Simulation summary

r2SCAN run on PdPtSe₂ in P4₂/m, No. 84 finished: heat of formation = -0.38 eV/atom
r2SCAN run on La₃Os in Pnma, No. 62 finished: volume = 31.4 Å3/atom